When the elementary step SiI2N(C(CH3)(NCH3))(CH3)* → SiI2* + Me-amd* on Ni/Si-terminated NiSi(010), axis setting b < a < c (Me-amd: N,N'-dimethylacetamidinate) is calculated with r2SCAN+rVV10//rev-vdW-DF2 (remark: the same calculation in rev-vdW-DF2 missed its lab check), the activation energy (E_a) relative to the adsorbed reactant state is 1.23 eV.
We ran optB88-vdW//rev-vdW-DF2 on the reaction AlH3(N(CH3)3)* → AlH2(N(CH3)3)* + H* on Al/Rh-terminated RhAl(110) precovered with 15.8 Al per nm² (1.01 nm² cell) (remark: the same calculation in rev-vdW-DF2 missed its lab check on clean surfaces' barriers; the surface itself rearranges; an adsorbed state may be short-lived; the barrier may be too high, as the path starts above the reactants' lowest state) and found that its activation energy (E_a) relative to the adsorbed reactant state is 0.58 eV.
We ran optB88-vdW//rev-vdW-DF2 on the reaction CHCHCCH* → CHCCH* + CH* on Mo/Si-terminated tetragonal MoSi2(110) (remark: the same calculation in rev-vdW-DF2 missed its lab check) and found that its activation energy (E_a) relative to the adsorbed reactant state is 1.55 eV.
We ran optB88-vdW//rev-vdW-DF2 on the NbSi2(10-12) surface reaction Si3H8* → SiH3SiHSiH3* + H* (Si-terminated slab, 13.7 at./nm² of preadsorbed Si) (surface cell area 1.53 nm²) (remark: the same calculation in rev-vdW-DF2 missed its lab check on clean surfaces' barriers; the layer has a lower arrangement that the search missed) and found that its activation energy (E_a) relative to the adsorbed reactant state is 0.67 eV, its reverse barrier referenced to the products adsorbed separately is 1.69 eV and its transition-state energy relative to the gas-phase reactant is -0.04 eV.
When the reaction Rh(EtCp)(chd)* → Rh(cyclo[CH2CHCHCHCHCH])(EtCp)* + H* on Rh(211) precovered with 7.3 CO per nm² (1.78 nm² cell, chd: 1,3-cyclohexadiene) is calculated with optB88-vdW//rev-vdW-DF2 (remark: the same calculation in rev-vdW-DF2 missed its lab check on clean surfaces' barriers; the barrier may be far too high, as the path may not begin at the reactant's lowest pose; the barrier may be too low, as DFT didn't follow the whole path), the activation energy (E_a) relative to the adsorbed reactant state is 1.88 eV and the transition-state energy relative to the gas-phase reactant is -0.95 eV.
We ran r2SCAN+rVV10//rev-vdW-DF2 on MoOCl3* → MoOCl2* + Cl* on Mo(110) already carrying 10.7 × 10¹⁴ O adatoms/cm² (surface cell area 1.12 nm²) (remark: the same calculation in rev-vdW-DF2 missed its lab check on clean surfaces' barriers; the layer rearranges into a higher form than its reference, and a lower one may exist; an adsorbed state may be short-lived; it may split as it lands; a ligand has nearly left the adsorbed molecule; the layer has a lower arrangement that the search missed) and found that its activation energy (E_a) relative to the adsorbed reactant state is 0.48 eV.
When the reaction iPr-amd* → CH3CH(CH3)NCCH3* + CH3CH(CH3)N* on Al-terminated Ni2Al3(10-11) (iPr-amd: N,N'-diisopropylacetamidinate) is calculated with rev-vdW-DF2 (remark: this method missed its lab check), the activation energy (E_a) relative to the adsorbed reactant state is 0.56 eV.
When the reaction W(cyclo[CCHCHCHCHCH])* → W* + cyclo[CCHCHCHCHCH]* on W(110) is calculated with r2SCAN+rVV10//rev-vdW-DF2 (remark: the same calculation in rev-vdW-DF2 missed its lab check; an adsorbate's ring lies on the surface, and has nearly left its metal), the activation energy (E_a) relative to the adsorbed reactant state is 0.92 eV.
We ran optB88-vdW//rev-vdW-DF2 on the reaction Cu(iPr-amd)* → Cu(CH3CH(CH3)NC(CH3)NC(CH3)CH3)* + H* on Al/Cu-terminated θ-CuAl2(101) (iPr-amd: N,N'-diisopropylacetamidinate) (remark: the same calculation in rev-vdW-DF2 missed its lab check) and found that its activation energy (E_a) relative to the adsorbed reactant state is 1.53 eV and its transition-state energy relative to the gas-phase reactant is -3.00 eV.
When the reaction H2* → 2 H* on Ru(0001) precovered with 2.9 CH2CHCH2 per nm² (1.02 nm² cell) is calculated with RPBE//rev-vdW-DF2, the activation energy (E_a) relative to the adsorbed reactant state is 0.07 eV, the reverse barrier referenced to the products adsorbed separately is 0.63 eV, the transition-state energy relative to the gas-phase reactant is -0.04 eV and the E_TS(covered) − E_TS(clean), both relative to the gas phase is 0.21 eV.
When the elementary step CH3N(CH3)CH2CHNCH2* + * → CH3N(CH3)CH2CHNCH* + H* on NiAl(100) with Al termination is calculated with optB88-vdW//rev-vdW-DF2 (remark: the same calculation in rev-vdW-DF2 missed its lab check), the activation energy (E_a) relative to the adsorbed reactant state is 0.41 eV.
We ran r2SCAN+rVV10//rev-vdW-DF2 on the bond scission of adsorbed CHCHCHCHCCH2C that gives CHCCHCHCCH2C* and H* on iridium (100) (remark: the same calculation in rev-vdW-DF2 missed its lab check) and found that its activation energy (E_a) relative to the adsorbed reactant state is 0.17 eV.